Simulation summary

Formula	Case	Theory	Se off-centering distance d_off [Å]
zinc-blende GeSi	Se incorporated on the Ge sublattice, ordered cell, defect charge +2	r2SCAN	0.00